Computed values

crystal; space group; method; remark; result
PbRuN2; R3m; PBE; -; "density of states within about 0.2 eV of the Fermi energy 0.613 states/eV per atom; mean carrier speed at the Fermi energy 2.347 10⁵ m/s"
TiSSe; P2/m; PBE+D3(BJ); doubtful; density of states within about 0.2 eV of the Fermi energy 0.243 states/eV per atom